Computed values

Na2HgS2 (space group I4/mmm) by N12 => static ε_r 7.0
CaSc2Ni3 (space group P4/mmm) by HSE12s => electronic DOS in a window of about ±0.2 eV centered on the Fermi energy 0.551 states/eV per atom
La2NiSi (space group R3m) by SCAN+rVV10 => electronic DOS in a window of about ±0.2 eV centered on the Fermi energy 0.622 states/eV per atom, Fermi velocity averaged over the Fermi surface 2.986 10⁵ m/s
ZnAu2Al (space group Cm) by DFT-PBEsol => bulk modulus B 131 GPa
AgGaSn (space group Fmmm) by PET-OMat-S (machine-learned potential) => volume 21.7 Å³ per atom
ordered Mg0.25Cd0.75S (space group P3m1) by hybrid DFT (HSE06) => volume 24.8 Å³ per atom
Z-phase TaCrN (space group P4/nmm) by DFT (LDA) => volume 10.7 Å³ per atom
NbNO (space group I4_1md) by MS0 => formation enthalpy -1.83 eV/atom